First-principles data

## LaIr2Ga2(103) slab in P4/nmm, No. 129
r2SCAN results
work function: 4.0 eV

## Al4Ge3O12 in C2/c, No. 15
r2SCAN results
magnetic moment per atom: 0.0 μB per atom

## Cd2Ni(BF4)2F6 in P-3, (0001) surface
r²SCAN+rVV10 results
ionization potential (semilocal DFT): 11.45 eV
electron affinity at the semilocal level: 9.08 eV

## PbZn2O4 in R-3, No. 148
r2SCAN results
mass density: 6.62 g cm⁻³
atomisation energy per atom: 3.70 eV per atom